DFT results

Calculations on Ba2GaTaO6 [Fm-3m] with PBEsol yield a formation enthalpy of -2.84 eV atom⁻¹.